When an m-Hf0.5Zr0.5O2 (-111) slab in vacuum (P21/c, 6 cation layers) (alternating Hf and Zr layers, bare, 2 Sc and 1 V_O per 44 Å² cell with Sc substituted for Hf, dopants in the second cation layer) is calculated with LDA on r2SCAN+rVV10 geometries (remark: not checked against measurements; includes a move of the O vacancy to the surface), the ΔE_sol for host + bixbyite Sc2O3 → Sc-doped host + monoclinic HfO2 is 0.387 eV per Sc and the change in vacuum-level offset upon doping (face nearer the dopants minus far face) is -0.61 eV.